DFT results

Formula, Space group, Case, Theory, E_f [eV per atom], lab value
S5W2, "C2/c, monoclinic", -, r2SCAN+rVV10, -0.4, -
Ni4SiSr, "P3, trigonal", -, r2SCAN meta-GGA, -0.3, -
Sn2MoTe5, P312, -, r2SCAN+rVV10, -0.2, -
Mn6MoO12, "R-3, rhombohedral", -, r2SCAN meta-GGA, -2.0, -
CoCrSi2Y, "P4/nmm, tetragonal", -, r2SCAN meta-GGA, -0.7, -
LaTmMn2C2, P-4m2, -, r2SCAN meta-GGA, -0.3, -
Co6CrGa, "Fm-3m, cubic", -, r2SCAN meta-GGA, 0.1, -
Cu2F8Hf, "I422, tetragonal", -, r2SCAN+U, -2.8, -
CuTi2(PO4)3, Cc, -, r2SCAN+U, -2.6, -
AlGeMn4Sn, "P4/nmm, tetragonal", -, r2SCAN meta-GGA, -0.1, -
K2O9Si3Ti, "P6_3/m, hexagonal", -, HSE06 hybrid DFT, -2.8, "formation enthalpy = -4395.1 kJ/mol (wadeite, 298 K, drop-solution calorimetry)"
AlN15V14, "R3m, rhombohedral", -, r2SCAN meta-GGA, -1.4, -
Bi4Fe2O9, "P1, triclinic", -, r2SCAN+rVV10, -1.4, -
GeV2S7, P-1, -, r2SCAN+rVV10, -0.7, -
F36Fe5KTi5, "P2/m, monoclinic", -, r2SCAN+U, -3.1, -
Ni2SbTe6, C2/m, no spin, r2SCAN+rVV10, -0.1, -